Compound  Case  Functional  Remark  Result
chlorine-terminated Si(001) 2×1 surface  band of the antisymmetric deformation of GeH3 bonded to Ge (2 modes per cell) at the reacting site after the step GeH4(g) + Cl* → GeH3* + HCl(g) (at a surface Ge atom next to Si), in-plane cell area of 2.4 nm²  GGA-PBEsol  not checked against measurements; the product may have lower forms; rough, from few k-points  infrared intensity (per cell, summed over both in-plane directions) 130 km/mol
α-cristobalite SiO2(101) with 4.9 single silanols per nm²  band of the antisymmetric deformation of CH3 bonded to C (4 modes per cell) at the reacting site after the step O-H* + Hf(MeCp)2Me(OMe) → O-Hf(MeCp)2(OMe)* + CH4, 1.6 nm² cell  rev-vdW-DF2  not checked against measurements; the product may have lower forms  infrared intensity (per cell, field normal to the surface) 6.4 km/mol